Calculated properties

According to r2SCAN on HSE06 geometries, La$_\text{Hf}$-Nb$_\text{Hf}$ in monoclinic hafnium dioxide (charge +1, spin 1/2, about C1 symmetry, nucleus: Hf with 7 O at 2.02 to 2.50 Å, 2.5 Å from the atom with the most spin) (remark: the isotropic part lacks core polarization) has a ¹⁷⁷Hf Fermi contact hyperfine interaction of -18.3 MHz and a dipolar ¹⁷⁷Hf hyperfine coupling constant T (A∥ = a$_{iso}$ + 2T) of -0.80 MHz.